DFT results

1. ordered NaZn0.5Cd0.5As (P-4m2): M06-SX calculated bandgap energy 0.8 eV